Formula	Space group	System	Method	Remark	Result
monoclinic Mo3TiS6Se2	Pm	neutral Ti-on-Mo antisite defect (site 3 of 3), 24-atom cell	TM	-	density of states within about 0.4 eV of the Fermi energy 0.558 states/eV per atom
Y3NiAl3Ge2	P-62m	(10-10) surface, 6.0 Å film	vdW-DF	-	electron work function 3.01 eV
ordered GaSe0.5S0.5	-	neutral Ga vacancy defect (next to 1 Ga, 2 S and 1 Se) in a sheet, 32-atom cell	r²SCAN	doubtful	electron work function 5.84 eV
tetragonal AlIn2Zr	I4/mmm	Si on the Al site, 1 in 9	GGA-PBEsol	-	density of states within about 0.4 eV of the Fermi energy 0.309 states/eV per atom
VPd3Cu2	P4/mmm	(101) surface, 13.2 Å film	r2SCAN+SOC	-	γ_surf 1.89 J/m2
cubic calcium nitride hydride (Ca2NH)	Fd-3m	(110) face, 8.8 Å film	HSE06	-	film thickness measured between the outermost atomic centers 6.946 Å; minimum nearest-neighbour distance 2.202 Å
AlICl6	P21	-	DD-RSH-CAM	-	calculated widest DOS gap near the Fermi level E_F 5.071 eV; calculated E_gap (HOMO-LUMO) 5.071 eV
RbInAs	C2/m	Ge substituting for In, 1 in 12	SCAN+rVV10	doubtful: it includes the strain energy of another functional's geometry	ΔE_sub 1.14 eV